First-principles data

Q: What does rVV10 give for W2TiMoSe8 [Pmm2] (strained +0.75% in shear between [010] and [100])?
A: The density of states within about 0.4 eV of the Fermi level is 0.376 states/eV per atom, the energy relative to the unstrained cell is 0.041 meV/atom and the shear stress is 0.083 GPa.